First-principles data

| Crystal | Space group | Case | Functional | Remark | Result |
|---|---|---|---|---|---|
| BaLa2Ir | R-3m | +1% biaxial strain in the (0001) plane | HSE06 hybrid DFT | - | near-Fermi-level density of states (DOS, window half-width ≈ 0.2 eV) 0.761 states/eV per atom; E(ε) − E(0) 1.619 meV/atom; avg. in-plane stress (+ = tension) 0.631 GPa |
| Ga7InSe6Te2 | No. 156 | biaxially strained by +2.4% in the (0001) plane | rev-vdW-DF2 | - | E(ε) − E(0) 7.994 meV/atom; avg. in-plane stress (+ = tension) 1.925 GPa |
| InNb2O6 | No. 12 | at 8 gigapascals | DFT (PBEsol) | - | near-Fermi-level density of states (DOS, window half-width ≈ 0.2 eV) 0.466 states/eV per atom |
| BC3Hf4 | No. 221 | +2.4% uniaxial strain parallel to [111] | r2SCAN meta-GGA | - | mean atomic volume 13.0 Å3/atom |
| GdNbO4 | I41/a | - | CHGNet 0.3.0 (machine-learned potential) | - | mean atomic volume 13.2 Å3/atom |
| Co2CuNbTi | No. 65 | - | r2SCAN+rVV10 | - | near-Fermi-level density of states (DOS, window half-width ≈ 0.4 eV) 0.791 states/eV per atom |
| Ga4MnNi5 | No. 123 | at 10 gigapascals | SOGGA | - | mean atomic volume 11.2 Å3/atom |
| FeNi4Pd2Pt | No. 47 | - | DFT (PBEsol) | doubtful: it relaxed to a cell whose proportions differ from the given one's by over 8% | near-Fermi-level density of states (DOS, window half-width ≈ 0.4 eV) 1.206 states/eV per atom; spin polarization near the Fermi level -41.89 %; maximum spin magnetic moment on a single atom 3.004 μ_B |
| InB3N4 | Cm | - | SevenNet-0 (machine-learned potential) | - | E_f -0.74 eV/atom |
| AuHgY4 | No. 123 | using the Y4AuZn cell parameters | SCAN+rVV10 | - | near-Fermi-level density of states (DOS, window half-width ≈ 0.2 eV) 1.602 states/eV per atom |
| GaAlPAs | Pmm2 | -1% biaxial strain in the (001) plane | GW (G0W0@r2SCAN) | - | calculated lowest direct band-gap energy E_dir 2.270 eV |
| Pt3Ta | No. 221 | +2% equibiaxial strain in (110), other strain components zero | LAK | - | near-Fermi-level density of states (DOS, window half-width ≈ 0.2 eV) 1.210 states/eV per atom; mean magnitude of the group velocity on the Fermi surface 2.534 10⁵ m/s |